Calculated properties

reaction AlCl2(OSiH3)(g) → AlCl(OSiH3)(g) + Cl(g) | PBE0-D3(BJ)//ωB97X-D3(BJ) (remark: not checked against measurements) | BDE at 0 K 4.87 eV
amorphous Al2O3 with 7.2 F per nm², F atom (bonded to 2 Al of the surface) of reacted NF3 (split into NO (with O from the slab, with no bond to the surface) and 3 × F (on Al)), coverage 0.90 per nm² | PBEsol ΔSCF on r²SCAN+rVV10 geometries (remark: not checked against measurements; one small patch, and a learned potential made the glass; the surface is metastable, as it has a lower form; other products may be lower) | F 1s core-level shift (CLS) from the line of F bound to N in gas-phase NF3 -1.58 eV
antipolar orthorhombic (Pbca) Hf0.5Zr0.5O2 with Ge on 6.25% of the cation sites, clamped to the polar phase's (001) plane at -2% biaxial strain, in its own lowest orientation, one quasi-random Hf15Zr15Ge2O64 cell | r²SCAN+rVV10 | unit-cell volume per cation site 32.40 Å³ | mean biaxial stress (tension positive) -5.9 GPa
2H-tungsten(IV) selenide, complex of a missing selenium atom and a phosphorus-on-selenium substitution (VSe–PSe), 2H phase, at the experimental lattice parameters, q = -1 | r2SCAN | Bader partial charge q on one selenium atom lying 5.5 Å from the defect center -0.57 e
amorphous oxide with a metal composition of In:Ga:Zn = 1:1:2, In atom (neighbours O at 2.13, 2.16, 2.18, 2.18 and 2.23 Å; nearest metal Zn at 2.92 Å; 2.5 Å from the defect) at an O vacancy (charge +1; the missing O was bonded to 2 In and 2 Zn; nearest metals In at 2.0 Å, Zn at 2.0 Å, In at 2.5 Å, Zn at 2.6 Å and Zn at 3.5 Å) | LAK on r²SCAN geometries (remark: a learned potential made the glass; this form is never the stable one in HSE06) | s-channel spin population in the atom's projector augmented-wave sphere -0.001 electrons | p component of the local spin magnetization in the PAW sphere -0.001 electrons | d-projected spin population within the atomic PAW sphere 0.001 electrons
gaseous Mo(NtBu)2(NMe2)⁺, cation of: bis(tert-butylimido)(dimethylamido)molybdenum | ωB97M-V//ωB97X-D3(BJ) | spin multiplicity of the ground state 1
Si2N2O [Cmc21], O on N's site next to interstitial H, charge -1, spin 1/2, about C1 symmetry, nucleus: O with 2 Si at 1.66 to 1.76 Å, 1.76 Å from the atom with the most spin | HSE06 (remark: this charge is never the stable one) | ¹⁷O HFC principal value A_ii (lowest in magnitude) -56.9 MHz | principal component of A(¹⁷O) with the second-largest magnitude -58.7 MHz | oxygen-17 hyperfine interaction tensor eigenvalue farthest from zero -158 MHz | core correction A_1c to the ¹⁷O Fermi-contact hyperfine coupling 26.4 MHz
H-terminated Si0.5Ge0.5(100)-(2×1) with one H per dimer atom, reaction Si-H* + Zr(NMe2)4 → Si-Zr(NMe2)3* + HNMe2 (ligand exchange on a hydrogen-ended surface), surface cell area 1.22 nm² | RPBE//r²SCAN+rVV10 (remark: not checked against measurements; a lower path may exist; one random arrangement of the alloy) | activation energy with respect to the adsorbed reactant 0.50 eV | energy of the transition state above the separated reactants 1.04 eV | ΔE‡_rev (adsorbed products) -0.04 eV | overall energy barrier including desorption (largest rise from any state to a later one) 1.08 eV
Si(110) with adsorbed H covering the rest of the surface, band of the rock of SiH3 bonded to Si (mixed with the rock of SiH2 bonded to two Si; 2 modes per cell) at the reacting site before the step Si2H5* → SiH* + SiH4(g) (at two bonded surface atoms (Si-Si2H5 and Si-H)), 1.3 nm² supercell | PBEsol (remark: not checked against measurements; rough, from few k-points) | infrared band strength per cell, summed over the two in-plane axes 13 km/mol
the reaction RuCl(CO)2* → Ru(CO)2* + Cl* on Ru(0001) | optB88-vdW//rev-vdW-DF2 (remark: the same calculation in rev-vdW-DF2 missed its lab check) | transition-state energy relative to the adsorbed reactant 0.09 eV
gas-phase reaction e + W(CO)2(NO) → CO⁺ + W(CO)(NO) + 2e | r²SCAN-D4//ωB97X-D3(BJ) (remark: not checked against measurements) | E_th (thermochemical, 0 K) 16.13 eV
solid Zr(C11H19O4)2(NEt2)2 (C11H19O4 has SMILES CC(C)(C)OC(=O)C=C([O-])OC(C)(C)C), molecular crystal, space group P-1, 4 formula units per primitive cell, hypothetical packing copied from the Hf analogue, an ordered model of a disordered crystal | rev-vdW-DF2 | ρ 1.223 g/cm³
Re2Y [P63/mmc], relaxed using the r2SCAN functional | r2SCAN | ρλ along the a axis at constant λ 15.4 ×10⁻¹⁶ Ω m² | c-axis ρ₀λ figure of merit in the constant-mean-free-path approximation 10.6 ×10⁻¹⁶ Ω m² | ρλ product (constant mean free path, from the direction-averaged conductivity) 13.4 ×10⁻¹⁶ Ω m²
non-crystalline In-Zn oxide of metal composition In:Zn = 1:1, Zn atom (neighbours O at 1.93, 1.97 and 2.20 Å; H at 1.59 Å; nearest metal Zn at 2.78 Å; 1.59 Å from the defect) at an O vacancy holding one H (charge -1; as H on metal; the missing O was bonded to 2 In and 1 Zn; nearest metals In at 1.6 Å, In at 1.8 Å, Zn at 2.3 Å, In at 3.2 Å and In at 3.3 Å) | LAK ΔSCF on r²SCAN geometries (remark: not checked against measurements; a learned potential made the glass; the structure isn't a minimum in HSE06; it may ionize in a larger cell; metals trap two of the electrons, and in HSE06 such forms are almost never as stable as charge +1; without the cell's charged background, about 0.2 eV higher per unit of positive charge) | XPS chemical shift ΔE_b of the Zn 2p level relative to its mean in the defect-free film 0.33 eV
gaseous W(NH2O)(OH)Cl2 | ωB97X-D3(BJ) | magnitude of the dipole moment 5.26 D
Cu5Sn2Te7 [C2], crystal structure from r²SCAN, cell edges b, c, a in order of increasing length | HSE06 + Boltzmann transport with a constant mean free path (remark: the same calculation in r2SCAN missed its lab check; without dispersion, so weakly bound layers or chains may lie too far apart) | 295 K Hall concentration (unsigned, from the mean Hall coefficient) 0.356 ×10²² cm⁻³ | ratio of Hall mobility to mean free path (in nm) at 295 K 3.93 cm²/(V s)